Co4ZnSi3 [R3] was studied in PET-OMat-S (machine-learned potential), where its volume equals 11.2 Å³/atom.

CsZnInCl6 [P312] was studied in PET-OMat-S (machine-learned potential), where its volume equals 33.1 Å³/atom.